{"formula": "bare (100) face of TiN vs. amorphous SiO2 with 4.1 OH per nm²", "case": "initial uptake of HfCl4 after the inhibitor butanal (100 Pa; a layer with a one-molecule gap in each cell wherever it stays), precursor partial pressure 10 Pa", "xc": "transition-state theory on rev-vdW-DF2//r²SCAN+rVV10 (no better than guessing on published processes)", "remark": "this method missed its lab check on sticking probabilities; first steps on ideal surfaces, not a film's selectivity; one patch of a glass that a learned potential made; the limits are for a further step that takes 1 s or no time; the slab has a lower form; this approach missed its lab check on selectivity; uptake on TiN(100) is rough", "lower bound on log10 of the TiN(100):SiO2 uptake-rate ratio at 350 °C": -4.3, "log10(r_TiN(100)/r_SiO2) upper bound (350 °C)": -3.3}